DFT results

Compound, Symmetry, observed, Functional, Result
hexagonal Ba₂CuS₃, P6̄, -, SevenNet-l3i5 (machine-learned potential), C11 33.37 GPa; C12 33.35 GPa; C13 14.03 GPa; C33 37.53 GPa; C44 2.51 GPa
delta-molybdenum mononitride, P6₃mc, "a = 5.725, c = 5.608 Å (hexagonal, superstructure cell with doubled axes); MoN (hexagonal): density = 9.2 g/cm³ (298 K)", GGA-PBE, a-axis lattice constant 5.737 Å; c-axis length 5.665 Å; crystallographic density D_x 9.047 g cm⁻³; average nearest-neighbour interatomic distance 2.147 Å